First-principles data

alpha-quartz GeO2 (space group P3121), Al on Ge's site next to Si on Ge's site, charge +1, spin 1, about C1 symmetry, nucleus: Si with 4 O at 1.60 to 1.70 Å, part of the defect, 4.53 Å from the atom with the most spin | r2SCAN on HSE06 geometries | N↑ − N↓ in the atom's Voronoi cell: -0.016 electrons
rutile TiO2, Ag_Ti, charge 0, spin 1/2, about D2h symmetry, nucleus: Ag with 6 O at 2.00 to 2.09 Å, part of the defect and with the most spin | HSE06 (remark: this charge is never the stable one) | N↑ − N↓ in the atom's Voronoi cell: 0.395 electrons | site-projected net spin of s character (PAW sphere): -0.003 electrons | p-projected spin magnetization within the atom's PAW sphere: -0.005 electrons | d contribution to the site's PAW-sphere spin magnetisation: 0.409 electrons
alpha-Al2O3, Hf_Al-Mg_Al associate, charge +1, spin 1/2, about C1 symmetry, nucleus: Al with 6 O at 1.85 to 1.95 Å, 3.28 Å from the atom with the most spin | r2SCAN on HSE06 geometries | N↑ − N↓ in the atom's Voronoi cell: -0.001 electrons
4H-SiC, O_C-Ti_Si associate, 4H polytype, charge +1, spin 1/2, on the hexagonal site of C and the quasi-cubic site of Si, about Cs symmetry, nucleus: Si with 4 C at 1.86 to 1.91 Å, 3.24 Å from the atom with the most spin | DD-PBE0 on HSE06 geometries | N↑ − N↓ in the atom's Voronoi cell: 0.013 electrons
monoclinic HfO2 (space group P21/c, #14), S_O-Cu_i associate, charge 0, spin 1/2, on the O site with 3 Hf at a mean 2.08 Å, about C1 symmetry, nucleus: Hf with 7 O at 2.08 to 2.28 Å and 1 Cu at 2.65 Å, 2.65 Å from the atom with the most spin | HSE06 (remark: this charge is never the stable one) | N↑ − N↓ in the atom's Voronoi cell: 0.170 electrons | site-projected net spin of s character (PAW sphere): 0.002 electrons | p-projected spin magnetization within the atom's PAW sphere: 0.005 electrons | d contribution to the site's PAW-sphere spin magnetisation: 0.144 electrons
Si, Au_Si-Fe_i associate, charge 0, spin 3/2, about Cs symmetry, nucleus: Si with 4 Si at 2.34 to 2.41 Å and 1 Fe at 2.40 Å, 2.4 Å from the atom with the most spin, mean of 2 alike | HSE06 | N↑ − N↓ in the atom's Voronoi cell: 0.039 electrons | site-projected net spin of s character (PAW sphere): -0.001 electrons | p-projected spin magnetization within the atom's PAW sphere: 0.013 electrons | d contribution to the site's PAW-sphere spin magnetisation: 0.002 electrons
ZnO, Pt_Zn, charge -1, spin 1/2, about Cs symmetry, nucleus: Zn with 4 O at 1.98 to 1.99 Å, 2.85 Å from the atom with the most spin, mean of 2 alike | r2SCAN on HSE06 geometries | N↑ − N↓ in the atom's Voronoi cell: 0.025 electrons
β-Si3N4 (space group P63/m), Ge on Si's site next to P on Si's site, charge 0, spin 1/2, about C1 symmetry, nucleus: Si with 4 N at 1.74 Å, 4.52 Å from the atom with the most spin | HSE06 (remark: this charge is never the stable one) | N↑ − N↓ in the atom's Voronoi cell: 0.005 electrons | site-projected net spin of s character (PAW sphere): 0.002 electrons | p-projected spin magnetization within the atom's PAW sphere: 0.002 electrons | d contribution to the site's PAW-sphere spin magnetisation: 0.001 electrons
BN (space group F-43m, #216), O_N-Si_B associate, charge +1, spin 1/2, about Cs symmetry, nucleus: Si with 1 O at 1.66 Å and 3 N at 1.69 to 1.75 Å, part of the defect, 2.54 Å from the atom with the most spin | DD-PBE0 on HSE06 geometries (remark: this charge is never the stable one) | N↑ − N↓ in the atom's Voronoi cell: 0.163 electrons
quartz (SiO2) (space group P3221, #154), Cd_Si, charge -1, spin 1/2, about C1 symmetry, nucleus: Si with 4 O at 1.57 to 1.64 Å, 4.13 Å from the atom with the most spin | r2SCAN on HSE06 geometries | N↑ − N↓ in the atom's Voronoi cell: 0.001 electrons
HfSiO4 (space group I41/amd), B on Si's site next to P on Si's site, charge -1, spin 1/2, about C1 symmetry, nucleus: P with 4 O at 1.60 to 1.68 Å, part of the defect and with the most spin | HSE06 (remark: this charge is never the stable one) | N↑ − N↓ in the atom's Voronoi cell: 0.480 electrons | site-projected net spin of s character (PAW sphere): 0.131 electrons | p-projected spin magnetization within the atom's PAW sphere: 0.165 electrons | d contribution to the site's PAW-sphere spin magnetisation: 0.045 electrons
wurtzite AlN (space group P63mc), Si on Al's site next to Ti on Al's site, charge +1, spin 1/2, about C1 symmetry, nucleus: Ti with 4 N at 1.95 to 2.06 Å, part of the defect and with the most spin | r2SCAN on HSE06 geometries | N↑ − N↓ in the atom's Voronoi cell: 0.850 electrons
cubic diamond (C), Pd_C, charge +1, spin 1/2, about C3v symmetry, nucleus: C with 4 C at 1.54 to 1.57 Å, 2.55 Å from the atom with the most spin, mean of 6 alike | r2SCAN on HSE06 geometries | N↑ − N↓ in the atom's Voronoi cell: 0.010 electrons
GaN, Fe_Ga-O_N associate, charge +1, spin 5/2, about Cs symmetry, nucleus: Fe with 3 N at 1.94 Å and 1 O at 2.03 Å, part of the defect and with the most spin | PBEsol on HSE06 geometries | N↑ − N↓ in the atom's Voronoi cell: 3.845 electrons
bixbyite In2O3 (space group Ia-3, #206), Mg_In-Zn_In associate, charge -1, spin 1/2, on the In site with 6 O at a mean 2.18 Å and the In site with 6 O at a mean 2.19 Å, about C1 symmetry, nucleus: In with 6 O at 2.13 to 2.25 Å, 4.8 Å from the atom with the most spin | r2SCAN on HSE06 geometries (remark: this charge is never the stable one) | N↑ − N↓ in the atom's Voronoi cell: 0.001 electrons
baddeleyite (ZrO2), Nb_Zr-V_O associate, charge 0, spin 1/2, on the O site with 4 Zr at a mean 2.21 Å, about C1 symmetry, nucleus: Nb with 6 O at 2.04 to 2.26 Å, part of the defect and with the most spin | PBEsol on HSE06 geometries | N↑ − N↓ in the atom's Voronoi cell: 0.630 electrons
cubic Y2O3 (space group Ia-3, #206), Hf_Y-H_i associate, charge -1, spin 1/2, on the Y site with 6 O at a mean 2.28 Å, about C1 symmetry, nucleus: Y with 6 O at 2.24 to 2.39 Å, 3.81 Å from the atom with the most spin | r2SCAN on HSE06 geometries | N↑ − N↓ in the atom's Voronoi cell: 0.128 electrons
Si2N2O (space group Cmc21), B on Si's site next to P on Si's site, charge -1, spin 1/2, about C1 symmetry, nucleus: Si with 1 O at 1.63 Å and 3 N at 1.71 to 1.73 Å, 4.65 Å from the atom with the most spin | DD-PBE0 on HSE06 geometries (remark: this charge is never the stable one) | N↑ − N↓ in the atom's Voronoi cell: 0.008 electrons
zinc-blende InP (space group F-43m), C on P's site next to C on P's site, charge +1, spin 1/2, about Cs symmetry, nucleus: P with 4 In at 2.55 to 2.57 Å, 2.55 Å from the atom with the most spin, mean of 2 alike | PBEsol on HSE06 geometries (remark: this charge is never the stable one) | N↑ − N↓ in the atom's Voronoi cell: 0.040 electrons
hexagonal La2O3, Al_La-Sr_La associate, charge 0, spin 1/2, about C1 symmetry, nucleus: La with 7 O at 2.33 to 2.70 Å, 2.63 Å from the atom with the most spin | HSE06 (remark: a lower, rearranged state exists) | N↑ − N↓ in the atom's Voronoi cell: 0.013 electrons | site-projected net spin of s character (PAW sphere): 0.001 electrons | p-projected spin magnetization within the atom's PAW sphere: 0.010 electrons | d contribution to the site's PAW-sphere spin magnetisation: -0.002 electrons | Nf↑ − Nf↓ in the atom's PAW sphere: 0.003 electrons
MgO (space group Fm-3m), Hf on Mg's site, charge 0, spin 1, about C2h symmetry, nucleus: Mg with 6 O at 2.07 to 2.11 Å, 3.05 Å from the atom with the most spin, mean of 2 alike | HSE06 | N↑ − N↓ in the atom's Voronoi cell: 0.010 electrons | site-projected net spin of s character (PAW sphere): 0.002 electrons | d contribution to the site's PAW-sphere spin magnetisation: 0.001 electrons
GaAs, Ga_As-O_As associate, charge 0, spin 1/2, about C1 symmetry, nucleus: Ga with 3 As at 2.44 to 2.49 Å and 1 Ga at 2.50 Å, 2.5 Å from the atom with the most spin | DD-PBE0 on HSE06 geometries | N↑ − N↓ in the atom's Voronoi cell: 0.170 electrons
GaP, O_P-Si_Ga associate, charge -1, spin 1/2, about C1 symmetry, nucleus: P with 4 Ga at 2.35 to 2.57 Å, 2.57 Å from the atom with the most spin | HSE06 (remark: this charge is never the stable one) | N↑ − N↓ in the atom's Voronoi cell: 0.044 electrons | site-projected net spin of s character (PAW sphere): 0.012 electrons | p-projected spin magnetization within the atom's PAW sphere: 0.008 electrons | d contribution to the site's PAW-sphere spin magnetisation: 0.003 electrons
HfZrO4 (space group Pc), Si on Hf's site next to W on Hf's site, polar orthorhombic phase, Hf and Zr in alternate (001) planes, charge +1, spin 1/2, about C1 symmetry, nucleus: Zr with 7 O at 2.05 to 2.26 Å, 3.38 Å from the atom with the most spin | r2SCAN on HSE06 geometries | N↑ − N↓ in the atom's Voronoi cell: 0.007 electrons
rutile SnO2 (space group P42/mnm, #136), Au_Sn, charge 0, spin 1/2, about C2h symmetry, nucleus: Sn with 6 O at 2.02 to 2.07 Å, 3.75 Å from the atom with the most spin, mean of 2 alike | r2SCAN on HSE06 geometries | N↑ − N↓ in the atom's Voronoi cell: 0.002 electrons
zinc blende SiGe (space group F-43m, #216), Fe_Si, an ordered alloy, charge -1, spin 5/2, about Td symmetry, nucleus: Ge with 3 Si at 2.39 Å and 1 Fe at 2.43 Å, 2.43 Å from the atom with the most spin, mean of 4 alike | PBEsol on HSE06 geometries (remark: the ground state is unsure) | N↑ − N↓ in the atom's Voronoi cell: 0.119 electrons
Ge, C_Ge-N_Ge associate, at the measured lattice, charge 0, spin 1/2, about C3v symmetry, nucleus: Ge with 4 Ge at 2.44 to 2.50 Å, 3.88 Å from the atom with the most spin, mean of 6 alike | r2SCAN on HSE06 geometries | N↑ − N↓ in the atom's Voronoi cell: 0.009 electrons
monoclinic Ga2O3, Rh_Ga, charge +1, spin 1/2, on the Ga site with 6 O at a mean 2.00 Å, about Cs symmetry, nucleus: Rh with 6 O at 1.93 to 2.03 Å, part of the defect and with the most spin | r2SCAN on HSE06 geometries | N↑ − N↓ in the atom's Voronoi cell: 0.630 electrons
tetragonal SrTiO3 (space group I4/mcm, #140), Co_Ti, charge -2, spin 3/2, about Ci symmetry, nucleus: Ti with 6 O at 1.81 to 2.05 Å, 3.86 Å from the atom with the most spin, mean of 4 alike | DD-PBE0 on HSE06 geometries (remark: some of the distortion may be the host's own) | N↑ − N↓ in the atom's Voronoi cell: 0.009 electrons